Calculated properties

Experiment gives As2Te3 (monoclinic, C2/m) a formation enthalpy of -37.7 kJ/mol, or -0.0781 eV/atom (298.15 K). Within r2SCAN, arsenic telluride [C2/m] (remark: doubtful: it includes the strain energy of another functional's geometry) is found to have a formation energy per atom of 0.0 eV/atom. Ag8Bi2Sb (silver bismuth antimonide) [C2/m] was studied in vdW-DF-C09 (remark: doubtful: it includes the strain energy of another functional's geometry), where its formation energy per atom equals 0.2 eV/atom.